compound & case & functional & remark & segregation energy from its most stable site in bulk Ru (negative if bound) (most stable site) [eV] \\
\hline
N at a (11-21)[1-100] STGB in hcp Ru & 1.19 solute atoms/nm² & r2SCAN & this method missed its lab check & -0.55 \\